Simulation summary

## monoclinic Ca-Cu-Al compound Ca8Cu2Al in #12
r2SCAN results
real part of the relative permittivity at 633 nm: -8.5
imaginary part of the dielectric constant at a wavelength of 633 nm: 9.6